{"compound": "Sr2Ag", "space_group": "Pnma", "method": "r²SCAN+SOC", "V/N [Å3/atom]": 38}
{"compound": "LaIn2BiSe4", "space_group": "P2/m", "system": "As substituting for Se (next to 2 Bi, 3 In and 1 La), 1 in 16", "method": "optB88-vdW", "remark": "doubtful: it includes the strain energy of another functional's geometry", "substitutional energy [eV]": 1.4}
{"compound": "rhombohedral La5Ca3Se8", "space_group": "#166", "system": "V_Se (q = 0) (next to 3 Ca and 3 La), 32-site supercell", "method": "r2SCAN meta-GGA", "mean outward displacement of first-shell atoms from the defect site [Å]": -0.036, "maximum atomic displacement in the host lattice [Å]": 0.068}
{"compound": "MgZnTe2", "space_group": "Pna21", "system": "(010) surface, 13.3 Å film", "method": "HSE06 hybrid DFT", "calculated smallest direct gap [eV]": 3.080}
{"compound": "(010)-oriented orthorhombic AlAuCaSr surface", "space_group": "#38", "system": "6.5 Å thick layer", "method": "r2SCAN meta-GGA", "remark": "doubtful", "density of states N(E) averaged over approximately E_F ± 0.2 eV [states/eV per atom]": 0.900}
{"compound": "MgZn2O3", "space_group": "Pmn21", "system": "(010) surface, 9.6 Å film", "method": "AM05", "remark": "doubtful: it includes the strain energy of another functional's geometry", "E_surf [J/m2]": 1.4}
{"compound": "tetragonal Ta3Si2", "space_group": "#127", "system": "O_i (q = 0), 30-site supercell", "method": "HSE06 hybrid DFT", "density of states N(E) averaged over approximately E_F ± 0.4 eV [states/eV per atom]": 0.411}
{"compound": "tetragonal MoKCs2Br4Cl2", "space_group": "#139", "method": "r2SCAN meta-GGA", "highest spin magnetic moment among all atomic sites [Bohr magnetons]": 2.509}
{"compound": "trigonal SnO2", "space_group": "#164", "system": "atomically thin sheet, layer number N = 1", "method": "optB88-vdW", "cleavage energy [J/m2]": 0.5}
{"compound": "cubic BaS", "space_group": "#216", "method": "MACE-MPA-0 (machine-learned potential)", "C11 [GPa]": 26.60, "C12 [GPa]": 32.57, "C44 [GPa]": -0.37}
{"compound": "monoclinic Bi2Ba2S5", "space_group": "#12", "system": "V_S (q = 0) (site 2 of 3), 36-atom cell, μ_i = μ_i(pure element)", "method": "optB88-vdW", "remark": "doubtful: it includes the strain energy of another functional's geometry", "formation energy [eV]": 2.6}
{"compound": "MnCoO4", "space_group": "Imma", "system": "(110) surface, 4.0 Å film", "method": "r²SCAN+rVV10", "remark": "doubtful: it includes the strain energy of another functional's geometry", "E_surf [J/m2]": 1.4}
{"compound": "monoclinic Hf3NaO6", "space_group": "#8", "method": "DFT (PBEsol)", "ΔE_f [eV/atom]": -3.2}
{"compound": "trigonal Cu4Pd7Ti", "space_group": "#164", "system": "In_Pd (next to 4 Cu, 7 Pd and 3 Ti), 14.3% In substitution", "method": "BEEF-vdW", "density of states N(E) averaged over approximately E_F ± 0.4 eV [states/eV per atom]": 0.575}
{"compound": "monoclinic PtRuO4", "space_group": "#14", "method": "r2SCAN meta-GGA", "shortest interatomic distance [Å]": 1.930}
{"compound": "SrMgSn", "space_group": "Pnma", "system": "(001) surface, 17.5 Å film", "method": "HSE06 hybrid DFT", "calculated smallest direct gap [eV]": 0.337}